Simulation summary

With PET-OMat-S (machine-learned potential), we obtain for TaNbC (P3̄m1) a ΔH_f of -0.57 eV/atom.
Calculations on ordered W₀.₅Mo₀.₅Zn₆ (R3̄m) with MACE-MPA-0 (machine-learned potential) yield a ΔH_f of 0.00 eV/atom.
Calculations on LiCuGa2Se4 (I-4) with SevenNet-l3i5 (machine-learned potential) yield a ΔH_f of -0.70 eV/atom.
With rSCAN, we obtain for TiHf2SiO8 (Pm) (remark: doubtful: it includes the strain energy of another functional's geometry) a ΔH_f of -3.42 eV/atom.
With GGA-PBE, we obtain for Ga₃AlAs₃Bi (Pm) (remark: doubtful: it includes the strain energy of another functional's geometry) a ΔH_f of -0.22 eV/atom.
In the lab, GaAs (zincblende, F-43m) shows a formation enthalpy of -74.1 kJ/mol (298.15 K). Calculations on wurtzite GaAs with DFT-LDA yield a ΔH_f of -0.32 eV/atom.
Experimentally, SiO2 (phase not stated) has a formation enthalpy of -908.3 kJ/mol (298 K). Calculations on SiO2 (P6222) with GGA-PBEsol yield a ΔH_f of -2.87 eV/atom.
With MACE-MPA-0 (machine-learned potential), we obtain for ZrTi₂N₃ (Immm) a ΔH_f of -1.71 eV/atom.
With PET-OMat-S (machine-learned potential), we obtain for Ga3SbN4 (P-43m) a ΔH_f of 0.02 eV/atom.
Calculations on PbSiCSn (P3m1) with PW91 yield a ΔH_f of 0.62 eV/atom.
Calculations on ZrSiGe₂S₈ (Immm) with GGA-PBE yield a ΔH_f of -0.37 eV/atom.
With AM05, we obtain for In₁₀GaPb (C2) a ΔH_f of 0.02 eV/atom.
With GGA-PBE, we obtain for SnGeTe2 (P4mm) (remark: doubtful: it includes the strain energy of another functional's geometry) a ΔH_f of 0.05 eV/atom.
With MACE-MPA-0 (machine-learned potential), we obtain for PbSnS₂ (R3m) a ΔH_f of -0.34 eV/atom.
With GGA-PBE, we obtain for IrPt₃Ge₄ (Pm) a ΔH_f of -0.41 eV/atom.
With PET-MAD-S 1.6 (machine-learned potential), we obtain for antiperovskite La₃AlC a ΔH_f of -0.33 eV/atom.
In the lab, ReGe2 (phase not stated) shows a formation enthalpy of -8.37 kJ/mol, or -0.0289 eV/atom (vapor-tension measurements). With optB86b-vdW, we obtain for ReGe2 (I4/mmm) a ΔH_f of 0.20 eV/atom.
With GGA-PBE, we obtain for Zr₃Si₃N₈ (R3̄m) a ΔH_f of -0.96 eV/atom.
Calculations on ordered AgGa₀.₅Al₀.₅S₂ (Ama2) with GGA-PBE yield a ΔH_f of -0.55 eV/atom.
With r²SCAN, we obtain for Hf₃N₄ (I4̄3d) (remark: doubtful: it includes the strain energy of another functional's geometry) a ΔH_f of -1.64 eV/atom.
With GGA-PBE, we obtain for Y3Sc2AlN6 (Cm) (remark: doubtful: it includes the strain energy of another functional's geometry) a ΔH_f of -1.79 eV/atom.
With GGA-PBEsol, we obtain for TiSiC2 (R3m) a ΔH_f of -0.09 eV/atom.
Calculations on ScCrMn (Amm2) with GGA-PBE yield a ΔH_f of -0.01 eV/atom.
With optB88-vdW, we obtain for PbCd3Te4 (R3m) a ΔH_f of -0.44 eV/atom.
With PBE+D3(BJ), we obtain for CdMg3O4 (P4mm) a ΔH_f of -1.89 eV/atom.
Calculations on ordered In₀.₅Ga₀.₅P (R3̄m) with r²SCAN (remark: doubtful: it includes the strain energy of another functional's geometry) yield a ΔH_f of -0.04 eV/atom.
With GGA-PBEsol, we obtain for LaAl₇N₈ (P4/mmm) a ΔH_f of -1.04 eV/atom.
In experiments on CdCl2 (R-3m), the formation enthalpy is -391.5 kJ/mol, or -1.353 eV/atom (298 K). With DFT-LDA, we obtain for CdCl2 (P-3m1) a ΔH_f of -1.26 eV/atom.
With r²SCAN, we obtain for ordered Hf₀.₅Zr₀.₅NbSi₂ (Pmm2) a ΔH_f of -0.45 eV/atom.
With GGA-PBEsol, we obtain for hexagonal YGaO₃ (P6₃cm) a ΔH_f of -2.81 eV/atom.
Calculations on CsTlCl₂ (P3̄m1) with GGA-PBEsol yield a ΔH_f of -1.46 eV/atom.
With GGA-PBE, we obtain for NaAg₄Sb₂ (R3̄m) a ΔH_f of -0.09 eV/atom.